First-principles data

| formula | case | theory | remark | oxygen-17 quadrupolar coupling C_Q [MHz] |
|---|---|---|---|---|
| amorphous InGaZnO4 of low density (5.24 g/cm³) | O atom (bonded to 3 In and 1 Zn at 2.08 to 2.27 Å), defect-free, quenched sample 6 | HSE06 on r2SCAN geometries | such values missed their lab check; a learned potential made the glass | -2.24 |